Computed values

Sr5Si2Bi (space group I4/mcm), neutral Bi vacancy, 32-atom cell by vdW-DF3-opt2 → electronic DOS in a window of about ±0.4 eV centered on the Fermi energy 0.424 states/eV per atom
Sn4PtS9Se (space group Cm) by r²SCAN+D3(BJ) → unit cell dimension a 22.20 Å, lattice parameter b 3.658 Å, unit-cell parameter c 8.659 Å, conventional unit cell angle β 105.1 degrees